formula  symmetry  lab value  functional  result
15R-SZn  -  SZn (phase not stated): band gap = 3.54 eV (298 K)  HSE06  calculated E_gap 3.40 eV
Tl2HgNp3O12  C2/m  -  r²SCAN shifted to the HSE06 gap  long-wavelength limit of the optical refractive index n∞ 2.14; high-frequency dielectric constant 4.58; index of refraction n for 589 nm light 2.23; optical anisotropy Δn in the long-wavelength limit 0.091; Δn(589 nm) 0.137; E_onset (direct absorption, α = 1/μm) 3.25 eV
PS5Ti4  No. 12  -  r2SCAN  elastic stiffness C44 57.4 GPa; elastic stiffness C55 41.1 GPa; elastic stiffness C66 54.6 GPa; elastic stiffness C15 0.5 GPa; elastic stiffness C25 -10.5 GPa; elastic stiffness C35 -11.4 GPa
As2BaBe2O8  No. 164  -  r²SCAN + spin-orbit coupling  r²SCAN energy gap with spin-orbit interaction 4.75 eV